Simulation summary

When rhombohedral AlSiP in No. 160 is calculated with DFT (r2SCAN) (remark: without LO-TO splitting), the highest Γ-point phonon frequency is 500 cm^-1.

We ran DFT (PBEsol) on tetragonal Rb₂HgO₂ in No. 139 (-3% (110) biaxial strain) (remark: without LO-TO splitting) and found that its highest Γ-point phonon frequency is 639 cm^-1.